Relaxed structures from a DFT study of Hg on Ge's site in GeO2 (P42/mnm)

They can include metastable forms, forms that only their symmetry keeps from distorting, and reference structures, such as a clean host or a free molecule. Many lattices were held, and may come from another functional. Learned potentials proposed many of the starting structures, and made any amorphous part.

A supercell with the defect (47 Ge, 1 Hg and 96 O atoms, charge +1, net moment 1 μB), relaxed in HSE06:
144
Lattice="0 8.8233 8.6103 8.8233 0 -8.6103 0 8.8233 -8.6103" pbc="T T T"
O 7.464 7.465 -14.339
O 7.969 5.265 -12.912
Ge 6.622 6.622 -12.9
O 5.265 7.969 -12.912
O 7.966 9.68 -12.878
O 7.471 7.471 -11.467
Ge 4.417 8.826 -11.481
O 5.765 10.175 -11.48
O 7.471 11.882 -11.48
Ge 8.82 13.23 -11.481
O 3.566 9.688 -10.054
O 5.266 12.381 -10.055
O 7.959 14.08 -10.054
O 7.965 5.256 -10.041
Ge 6.615 6.615 -10.04
O 5.256 7.965 -10.041
O 7.967 9.68 -10.034
Ge 6.613 11.034 -10.045
O 7.485 3.033 -8.61
Ge 4.412 4.412 -8.61
O 5.757 5.756 -8.61
O 3.033 7.486 -8.61
O 7.467 7.467 -8.61
Ge 4.414 8.836 -8.61
O 5.762 10.18 -8.61
O 7.466 11.885 -8.61
Ge 8.811 13.232 -8.61
Ge 6.574 2.25 -7.169
O 5.258 3.565 -7.177
O 3.566 5.258 -7.177
O 7.965 5.256 -7.179
Ge 2.25 6.574 -7.169
Ge 6.615 6.615 -7.181
O 5.256 7.965 -7.179
O 3.566 9.688 -7.166
O 7.967 9.68 -7.187
Ge 6.613 11.034 -7.176
O 5.266 12.381 -7.165
O 7.959 14.08 -7.166
Ge 2.251 11.074 -7.145
Ge 6.572 15.395 -7.145
O 7.941 0.883 -7.044
O 0.883 7.94 -7.044
O 7.471 7.471 -5.754
O 5.762 1.356 -5.738
O 3.062 3.063 -5.746
O 7.467 3.062 -5.738
Ge 4.412 4.412 -5.727
O 1.357 5.761 -5.738
O 5.761 5.761 -5.746
O 3.062 7.467 -5.738
Ge 4.417 8.826 -5.74
O 1.359 10.182 -5.728
O 5.765 10.175 -5.741
O 3.07 11.893 -5.716
O 7.471 11.882 -5.741
Ge 4.412 13.235 -5.738
Ge 8.82 13.23 -5.74
O 5.753 14.576 -5.716
Ge 0 8.823 -5.647
Ge 6.612 2.211 -4.299
O 5.266 3.557 -4.308
O 3.558 5.266 -4.308
O 7.969 5.265 -4.308
Ge 2.211 6.612 -4.298
Ge 6.622 6.622 -4.321
O 0.857 7.966 -4.267
O 5.265 7.969 -4.308
O 3.558 9.677 -4.302
O 7.966 9.681 -4.343
Ge 2.201 11.025 -4.289
Ge 6.612 11.035 -4.312
O 0.854 12.381 -4.302
O 5.266 12.381 -4.302
O 3.558 14.089 -4.302
Ge 2.211 15.435 -4.312
O 3.07 3.07 -2.894
Ge 0.003 4.417 -2.871
Ge 4.412 4.412 -2.872
O 1.352 5.765 -2.87
O 5.753 5.753 -2.894
O 3.058 7.471 -2.87
O 7.464 7.465 -2.882
Ge 4.406 8.82 -2.871
O 1.353 10.176 -2.856
O 5.762 10.18 -2.873
O 3.062 11.886 -2.865
O 7.467 11.885 -2.873
Ge 4.412 13.235 -2.883
O 1.357 14.585 -2.872
O 5.761 14.584 -2.865
O 3.062 16.29 -2.872
Ge 0 8.823 -2.833
O 7.941 9.707 -1.567
O 0.882 16.764 -1.567
Ge 2.251 2.251 -1.466
Ge 6.572 6.572 -1.466
O 0.864 3.566 -1.444
O 3.557 5.266 -1.445
Ge 2.21 6.613 -1.434
O 0.856 7.967 -1.423
O 5.257 7.959 -1.444
O 3.567 9.682 -1.431
Ge 2.208 11.031 -1.429
Ge 6.574 11.073 -1.441
O 0.858 12.39 -1.431
O 5.258 12.389 -1.434
O 3.566 14.081 -1.434
Ge 2.25 15.397 -1.441
Hg 0 0 0
O 1.471 1.471 0
O 3.094 3.095 0
Ge 0.012 4.414 0
Ge 4.412 4.412 0
O 5.729 5.729 0
O 1.357 5.761 0
O 7.352 7.352 0
O 3.062 7.467 0
Ge 0 8.823 0
Ge 4.409 8.811 0
O 1.356 10.179 0
O 5.791 10.161 0
O 3.067 11.89 0
O 1.338 14.613 0
O 0.864 3.566 1.444
O 3.557 5.266 1.445
Ge 2.21 6.613 1.434
O 0.856 7.967 1.423
O 5.257 7.959 1.444
O 3.567 9.682 1.431
Ge 2.208 11.031 1.429
O 0.858 12.39 1.431
Ge 0 8.823 2.833
Ge 0.003 4.417 2.871
O 1.352 5.765 2.87
O 3.058 7.471 2.87
Ge 4.406 8.82 2.871
O 1.353 10.176 2.856
O 0.857 7.966 4.267
O 3.558 9.678 4.302
Ge 2.201 11.025 4.289
O 0.854 12.381 4.302
Ge 0 8.823 5.647
O 1.359 10.182 5.728
